Calculated properties

## a-In-Ga-O (In:Ga = 1:1) containing an H_i defect, 180-atom cell, configuration 3
HISS + transition-state theory with r²SCAN prefactors results
remark: a learned potential made the glass; the activation energy is too high, to judge by measurements
log10 of the defect diffusivity in cm²/s, charge +1, 100 °C: -20.0
log10 of the defect diffusivity in cm²/s, charge +1, 200 °C: -15.9
log10 of the defect diffusivity in cm²/s, charge +1, 300 °C: -13.3